compound  space group  functional  configurational energy relative to the ordered Cmmm structure containing 67% unlike pairs [meV atom⁻¹]
HfTa$_{2}$C  Amm2  SevenNet-l3i5 (machine-learned potential)  145.5